DFT results

At the PBE0-D3(BJ)//ωB97X-D3(BJ) level, the gas-phase dissociation SnH2Br → SnH2 + Br (remark: not checked against measurements) shows a BDE at 0 K of 2.43 eV.
At the B2GP-PLYP-D3(BJ)//ωB97X-D3(BJ) level, the Rh(CO)2 + CO dissociation channel of the isolated Rh(CO)3 molecule (remark: not checked against measurements) shows a BDE at 0 K of 1.46 eV.
At the PBE0-D3(BJ)//ωB97X-D3(BJ) level, the gas-phase dissociation Ta(OEt) → Ta + OEt (remark: not checked against measurements; includes a large, rough spin-orbit shift; an atom's spin-orbit lowering may be too small; a structure keeps a stray imaginary mode) shows a BDE at 0 K of 4.26 eV.
At the r2SCAN-D4//ωB97X-D3(BJ) level, the gas-phase dissociation AlMe2(NHtBu) → AlMe(NHtBu) + CH3 (remark: not checked against measurements) shows a BDE at 0 K of 3.25 eV.